- amorphous In-Ga-Zn oxide (In:Ga:Zn = 2:3:1), O atom (neighbours Ga at 1.83 Å (which has 5 O), In at 2.04 Å (5 O), In at 2.18 Å (6 O)), defect-free, quenched sample 5, 1 eV broadening, energy scale calibrated to ZnO's measured peak: LAK with a full core hole on r2SCAN geometries (remark: such values missed their lab check; a learned potential made the glass) photon energy at which the O K-edge absorption cross section first reaches 0.25 Mb 531.57 eV, absorption-weighted mean photon energy ⟨E⟩ at the O K edge from 528 to 548 eV 538.78 eV, X-ray absorption peak energy E$_{p}$ (O K edge, 1st of 4 peaks) 532.8 eV, energy of the 2nd of 4 peaks in the O K-edge XANES 538.1 eV, energy of the 3rd of 4 peaks in the O K-edge XAS spectrum 540.5 eV, energy of the 4th of 4 peaks in the oxygen K-edge X-ray absorption spectrum 546.2 eV
- amorphous phase of In-Ga-Zn-O with 1:4:1 cation stoichiometry, mean spectrum of 8 random O atoms, no defects, quench #4, broadening = 1 eV, energy calibrated to expt. ZnO peak: LAK with a full core hole on r2SCAN geometries (remark: such values missed their lab check; a learned potential made the glass) photon energy at which the O K-edge absorption cross section first reaches 0.25 Mb 532.16 eV, absorption-weighted mean photon energy ⟨E⟩ at the O K edge from 528 to 548 eV 538.72 eV, X-ray absorption peak energy E$_{p}$ (O K edge, 1st of 2 peaks) 534.2 eV, energy of the 2nd of 2 peaks in the O K-edge XANES 537.8 eV
- low-density a-InGaZnO$_{4}$ (ρ = 4.75 g/cm³), O atom (neighbours Zn at 1.91 Å (which has 4 O), In at 2.10 Å (5 O), In at 2.19 Å (6 O)), no defects, quench #6, broadening = 1 eV, energy calibrated to expt. ZnO peak: LAK with a full core hole on r2SCAN geometries (remark: such values missed their lab check; a learned potential made the glass) photon energy at which the O K-edge absorption cross section first reaches 0.25 Mb 531.10 eV, absorption-weighted mean photon energy ⟨E⟩ at the O K edge from 528 to 548 eV 538.22 eV, X-ray absorption peak energy E$_{p}$ (O K edge, 1st of 2 peaks) 533.4 eV, energy of the 2nd of 2 peaks in the O K-edge XANES 538.4 eV
- a-InZnO (In:Zn = 2:1), O atom (neighbours Zn at 1.97 Å (which has 4 O), In at 2.15 Å (4 O), In at 2.22 Å (6 O), In at 2.34 Å (6 O); 2.69 Å from the defect) at an O vacancy (charge +2; the missing O was bonded to 3 In; nearest metals In at 2.0 Å, In at 2.5 Å, In at 3.4 Å, In at 3.5 Å and In at 3.7 Å), 1 eV smearing, energy calibration from the experimental ZnO peak position: LAK with a full core hole on r2SCAN geometries (remark: such values missed their lab check; a learned potential made the glass) photon energy at which the O K-edge absorption cross section first reaches 0.25 Mb 531.03 eV, absorption-weighted mean photon energy ⟨E⟩ at the O K edge from 528 to 548 eV 538.00 eV, X-ray absorption peak energy E$_{p}$ (O K edge, 1st of 3 peaks) 534.7 eV, energy of the 2nd of 3 peaks in the O K-edge XANES 536.7 eV, energy of the 3rd of 3 peaks in the O K-edge XAS spectrum 540.0 eV